First-principles data

With DFT-HSE06, we obtain for a neutral B interstitial (B<sub>i</sub>) in WPt<sub>6</sub>Ni in P4/mmm (32-atom host supercell, chemical potentials taken from the elemental phases) (remark: doubtful: it includes the strain energy of another functional's geometry) a ΔE<sub>f</sub> of 0.16 eV.

With MACE-MPA-0 (machine-learned potential), we obtain for a neutral In-on-Au antisite (8-fold site) in Ca3Au4Zn2In2 in P-3m1 (33-atom cell, from the pure elements) a ΔE<sub>f</sub> of 0.99 eV.